Crystal & Space group & Case & Functional & Remark & Ionization energy [eV] \\
\hline
Sb2SeTe2 & R3m, #160 & 2D sheet, 2 layers & PBE+D3(BJ) & doubtful & 4.44 \\